Calculated properties

r²SCAN+rVV10 gives a rearranged form of amorphous Al2O3 with F, after replacing 0.9 O per nm² by 2 F each (1.11 nm² cell) (remark: one patch of a glass that a learned potential made) a vacuum-referenced VBM of the slab's upper half of -8.79 eV and an E_LUMO − E_vac for the upper half of the slab of -3.20 eV.
HSE06//r²SCAN+rVV10 gives AlN(10-10), with one F on each top Al and one H on each top N, after adsorbing 8.6 HF per nm² (0.93 nm² cell) (remark: a rebuilt layer, which a real surface needn't reach) a vacuum-referenced VBM of the slab's upper half of -8.08 eV and an E_LUMO − E_vac for the upper half of the slab of -2.02 eV.
r²SCAN+rVV10 predicts that a rearranged form of fluorinated monoclinic HfO2(-111), with F, after replacing 1.5 O per nm² by 2 F each (1.31 nm² cell) (remark: a rebuilt layer, which a real surface needn't reach) has a vacuum-referenced VBM of the slab's upper half of -10.17 eV and an E_LUMO − E_vac for the upper half of the slab of -4.63 eV.
r²SCAN+rVV10 predicts that initially bare Si0.5Ge0.5(100), with buckled dimers (p(2×2)), after adsorbing 9.8 Br per nm² (1.23 nm² cell) (remark: a rebuilt layer, which a real surface needn't reach; one random arrangement of the alloy; this method missed its lab check on level shifts) has a vacuum-referenced VBM of the slab's upper half of -5.33 eV and an E_LUMO − E_vac for the upper half of the slab of -4.25 eV.
r²SCAN+rVV10 predicts that a reconstruction of the clean β-phase Si3N4 (0001) face, with 2.0 N removed per nm² and 3 F put in place of each (1.50 nm² cell) (remark: a rebuilt layer, which a real surface needn't reach) has a vacuum-referenced VBM of the slab's upper half of -7.32 eV and an E_LUMO − E_vac for the upper half of the slab of -2.31 eV.
r²SCAN+rVV10 predicts that Si(110), with one H on each top Si atom, after adsorbing 3.2 HF per nm² (1.25 nm² cell) (remark: a rebuilt layer, which a real surface needn't reach; this method missed its lab check on level shifts) has a vacuum-referenced VBM of the slab's upper half of -5.26 eV and an E_LUMO − E_vac for the upper half of the slab of -3.94 eV.
r²SCAN+rVV10 gives hydroxylated bixbyite In2O3(111), with 3.4 bridging OH per nm² (1.78 nm² cell) a vacuum-referenced VBM of the slab's upper half of -5.77 eV and an E_LUMO − E_vac for the upper half of the slab of -4.00 eV.